We ran r2SCAN on the Mössbauer signal from 155Gd nuclei in tetragonal gadolinium disilicide and found that its Gd isomer shift relative to the SmPd₃ source is 0.67 mm/s, its Gd quadrupole interaction eQV_zz is 0.84 mm/s, its Vzz at the Gd nucleus is 1.91 ×10²¹ V/m² and its (Vxx − Vyy)/Vzz at the Gd site is 0.07.

We ran r2SCAN+rVV10 on the Mössbauer signal from 155Gd nuclei in Ba1 Cu1 Gd1 Se3 in Cmcm and found that its Gd isomer shift relative to the SmPd₃ source is 0.55 mm/s, its Gd quadrupole interaction eQV_zz is 1.08 mm/s, its Vzz at the Gd nucleus is 2.46 ×10²¹ V/m² and its (Vxx − Vyy)/Vzz at the Gd site is 0.48.

When the 155Gd Mössbauer spectrum of Gd2Mg3Ni2 in Cmmm is calculated with r2SCAN, the Gd isomer shift relative to the SmPd₃ source is 0.13 mm/s, the Gd quadrupole interaction eQV_zz is 1.52 mm/s, the Vzz at the Gd nucleus is 3.46 ×10²¹ V/m² and the (Vxx − Vyy)/Vzz at the Gd site is 0.55.

When the Mössbauer signal from 155Gd nuclei in Gd2 Li1 Ru1 in Fm3̄m is calculated with r2SCAN, the Gd isomer shift relative to the SmPd₃ source is -0.02 mm/s and the Gd quadrupole interaction eQV_zz is 0.00 mm/s.

When the Mössbauer signal from 155Gd nuclei in Au3 Bi4 Gd3 in I4̄3d is calculated with r2SCAN+rVV10, the Gd isomer shift relative to the SmPd₃ source is 0.58 mm/s, the Gd quadrupole interaction eQV_zz is 2.01 mm/s and the Vzz at the Gd nucleus is 4.56 ×10²¹ V/m².

When the Mössbauer signal from 155Gd nuclei in Gd1 Mn2 O5 Ra1 in P4/mmm is calculated with r2SCAN, the Gd isomer shift relative to the SmPd₃ source is 0.57 mm/s, the Gd quadrupole interaction eQV_zz is -0.11 mm/s, the Vzz at the Gd nucleus is -0.25 ×10²¹ V/m² and the (Vxx − Vyy)/Vzz at the Gd site is 0.00.

When the Mössbauer signal from 155Gd nuclei in F6 Gd1 K2 in P6̄2m is calculated with r2SCAN, the Gd isomer shift relative to the SmPd₃ source is 0.58 mm/s, the Gd quadrupole interaction eQV_zz is -1.95 mm/s and the Vzz at the Gd nucleus is -4.44 ×10²¹ V/m².

When the 155Gd Mössbauer spectrum of GdMoC2 in Pnma is calculated with r2SCAN, the Gd isomer shift relative to the SmPd₃ source is 0.48 mm/s, the Gd quadrupole interaction eQV_zz is -2.14 mm/s, the Vzz at the Gd nucleus is -4.86 ×10²¹ V/m² and the (Vxx − Vyy)/Vzz at the Gd site is 0.54.

When the 155Gd Mössbauer spectrum of GdRu4Sn6 in I-42m is calculated with r2SCAN, the Gd isomer shift relative to the SmPd₃ source is 0.53 mm/s, the Gd quadrupole interaction eQV_zz is 8.30 mm/s, the Vzz at the Gd nucleus is 18.8 ×10²¹ V/m² and the (Vxx − Vyy)/Vzz at the Gd site is 0.00.

When the 155Gd Mössbauer spectrum of CsCl-type GdAl in Pm-3m is calculated with r2SCAN, the Gd isomer shift relative to the SmPd₃ source is 0.36 mm/s, the Gd quadrupole interaction eQV_zz is -0.28 mm/s, the Vzz at the Gd nucleus is -0.64 ×10²¹ V/m² and the (Vxx − Vyy)/Vzz at the Gd site is 0.00.

When the 155Gd Mössbauer spectrum of Na3Gd(BO3)2 in P21/c is calculated with r2SCAN, the Gd isomer shift relative to the SmPd₃ source is 0.56 mm/s, the Gd quadrupole interaction eQV_zz is -2.89 mm/s, the Vzz at the Gd nucleus is -6.57 ×10²¹ V/m² and the (Vxx − Vyy)/Vzz at the Gd site is 0.47.

We ran r2SCAN+rVV10 on the 155Gd Mössbauer spectrum of CsGdS2 in R-3m and found that its Gd isomer shift relative to the SmPd₃ source is 0.51 mm/s, its Gd quadrupole interaction eQV_zz is 2.42 mm/s, its Vzz at the Gd nucleus is 5.50 ×10²¹ V/m² and its (Vxx − Vyy)/Vzz at the Gd site is 0.01.

We ran r2SCAN on the 155Gd Mössbauer spectrum of CaGd2O4 in Cmcm and found that its Gd isomer shift relative to the SmPd₃ source is 0.46 mm/s, its Gd quadrupole interaction eQV_zz is -5.55 mm/s, its Vzz at the Gd nucleus is -12.6 ×10²¹ V/m² and its (Vxx − Vyy)/Vzz at the Gd site is 0.70.

When the Mössbauer signal from 155Gd nuclei in Gd1 In1 Ir1 in P6̄2m is calculated with r2SCAN, the Gd isomer shift relative to the SmPd₃ source is 0.28 mm/s.

When the Mössbauer signal from 155Gd nuclei in Gd1 O8 P2 Yb1 in I4̄m2 is calculated with r2SCAN, the Gd isomer shift relative to the SmPd₃ source is 0.57 mm/s, the Gd quadrupole interaction eQV_zz is -2.23 mm/s, the Vzz at the Gd nucleus is -5.08 ×10²¹ V/m² and the (Vxx − Vyy)/Vzz at the Gd site is 0.00.

We ran r2SCAN on the Mössbauer signal from 155Gd nuclei in Gd1 Os1 Rh1 Si2 in I4̄m2 and found that its Gd isomer shift relative to the SmPd₃ source is 0.50 mm/s, its Gd quadrupole interaction eQV_zz is -5.99 mm/s, its Vzz at the Gd nucleus is -13.6 ×10²¹ V/m² and its (Vxx − Vyy)/Vzz at the Gd site is 0.00.

We ran r2SCAN on the Mössbauer signal from 155Gd nuclei in Gd1 Lu7 O12 in I2₁2₁2₁ and found that its Gd isomer shift relative to the SmPd₃ source is 0.46 mm/s, its Gd quadrupole interaction eQV_zz is -7.25 mm/s, its Vzz at the Gd nucleus is -16.5 ×10²¹ V/m² and its (Vxx − Vyy)/Vzz at the Gd site is 0.65.

When the Mössbauer signal from 155Gd nuclei in Cu6 Gd1 in Pnma is calculated with r2SCAN, the Gd isomer shift relative to the SmPd₃ source is 0.32 mm/s, the Gd quadrupole interaction eQV_zz is 1.41 mm/s, the Vzz at the Gd nucleus is 3.20 ×10²¹ V/m² and the (Vxx − Vyy)/Vzz at the Gd site is 0.15.

When the Mössbauer signal from 155Gd nuclei in rhombohedral Gd₂Fe₁₇ is calculated with r2SCAN, the Gd isomer shift relative to the SmPd₃ source is 0.24 mm/s, the Gd quadrupole interaction eQV_zz is 2.71 mm/s, the Vzz at the Gd nucleus is 6.15 ×10²¹ V/m² and the (Vxx − Vyy)/Vzz at the Gd site is 0.00.

When the Mössbauer signal from 155Gd nuclei in Gd2 Ge4 Nb3 in Pnma is calculated with r2SCAN, the Gd isomer shift relative to the SmPd₃ source is 0.49 mm/s, the Gd quadrupole interaction eQV_zz is -2.09 mm/s, the Vzz at the Gd nucleus is -4.76 ×10²¹ V/m² and the (Vxx − Vyy)/Vzz at the Gd site is 0.77.

When the Mössbauer signal from 155Gd nuclei in Gd1 I6 Rb3 in C2 is calculated with r2SCAN+rVV10, the Gd isomer shift relative to the SmPd₃ source is 0.54 mm/s, the Gd quadrupole interaction eQV_zz is 0.68 mm/s, the Vzz at the Gd nucleus is 1.54 ×10²¹ V/m² and the (Vxx − Vyy)/Vzz at the Gd site is 0.99.

When the Mössbauer signal from 155Gd nuclei in Gd2 O7 V2 in Fd3̄m is calculated with r2SCAN, the Gd isomer shift relative to the SmPd₃ source is 0.55 mm/s, the Gd quadrupole interaction eQV_zz is -12.13 mm/s, the Vzz at the Gd nucleus is -27.5 ×10²¹ V/m² and the (Vxx − Vyy)/Vzz at the Gd site is 0.02.

When the Mössbauer signal from 155Gd nuclei in Cd1 Gd2 Rh2 in Immm is calculated with r2SCAN, the Gd isomer shift relative to the SmPd₃ source is 0.15 mm/s, the Gd quadrupole interaction eQV_zz is -3.16 mm/s, the Vzz at the Gd nucleus is -7.17 ×10²¹ V/m² and the (Vxx − Vyy)/Vzz at the Gd site is 0.88.

When the Mössbauer signal from 155Gd nuclei in Cs1 Gd1 Te4 in P4/nbm is calculated with r2SCAN+rVV10, the Gd isomer shift relative to the SmPd₃ source is 0.61 mm/s, the Gd quadrupole interaction eQV_zz is 1.58 mm/s, the Vzz at the Gd nucleus is 3.59 ×10²¹ V/m² and the (Vxx − Vyy)/Vzz at the Gd site is 0.00.

When the Mössbauer signal from 155Gd nuclei in Gd1 I1 In1 in P3̄m1 is calculated with r2SCAN+rVV10, the Gd isomer shift relative to the SmPd₃ source is 0.65 mm/s, the Gd quadrupole interaction eQV_zz is 1.19 mm/s, the Vzz at the Gd nucleus is 2.70 ×10²¹ V/m² and the (Vxx − Vyy)/Vzz at the Gd site is 0.07.

When the Mössbauer signal from 155Gd nuclei in Am1 Gd1 O8 V2 in I4̄m2 is calculated with r2SCAN, the Gd isomer shift relative to the SmPd₃ source is 0.61 mm/s, the Gd quadrupole interaction eQV_zz is 1.93 mm/s, the Vzz at the Gd nucleus is 4.38 ×10²¹ V/m² and the (Vxx − Vyy)/Vzz at the Gd site is 0.03.

When the 155Gd Mössbauer spectrum of Ba3Gd2IrO9 in P-3m1 is calculated with r2SCAN, the Gd isomer shift relative to the SmPd₃ source is 0.37 mm/s, the Gd quadrupole interaction eQV_zz is -0.18 mm/s, the Vzz at the Gd nucleus is -0.41 ×10²¹ V/m² and the (Vxx − Vyy)/Vzz at the Gd site is 0.00.

We ran r2SCAN on the Mössbauer signal from 155Gd nuclei in B5 Gd1 Ni1 O10 in P2₁/c and found that its Gd isomer shift relative to the SmPd₃ source is 0.61 mm/s, its Gd quadrupole interaction eQV_zz is -11.19 mm/s, its Vzz at the Gd nucleus is -25.4 ×10²¹ V/m² and its (Vxx − Vyy)/Vzz at the Gd site is 0.46.

When the Mössbauer signal from 155Gd nuclei in Bi1 Cu1 Gd1 O4 in I4mm is calculated with r2SCAN+rVV10, the Gd isomer shift relative to the SmPd₃ source is 0.53 mm/s, the Gd quadrupole interaction eQV_zz is -2.25 mm/s, the Vzz at the Gd nucleus is -5.12 ×10²¹ V/m² and the (Vxx − Vyy)/Vzz at the Gd site is 0.02.

We ran r2SCAN on the Mössbauer signal from 155Gd nuclei in gadolinium oxide in R3̄c and found that its Gd isomer shift relative to the SmPd₃ source is 0.49 mm/s, its Gd quadrupole interaction eQV_zz is 5.15 mm/s, its Vzz at the Gd nucleus is 11.7 ×10²¹ V/m² and its (Vxx − Vyy)/Vzz at the Gd site is 0.00.

We ran r2SCAN+rVV10 on the Mössbauer signal from 155Gd nuclei in Gd1 S2 Tl1 in R3̄m and found that its Gd isomer shift relative to the SmPd₃ source is 0.51 mm/s, its Gd quadrupole interaction eQV_zz is 1.84 mm/s, its Vzz at the Gd nucleus is 4.18 ×10²¹ V/m² and its (Vxx − Vyy)/Vzz at the Gd site is 0.03.

We ran r2SCAN on the Mössbauer signal from 155Gd nuclei in Gd1 Mn12 in Imm2 and found that its Gd isomer shift relative to the SmPd₃ source is 0.34 mm/s, its Gd quadrupole interaction eQV_zz is 2.48 mm/s, its Vzz at the Gd nucleus is 5.63 ×10²¹ V/m² and its (Vxx − Vyy)/Vzz at the Gd site is 0.11.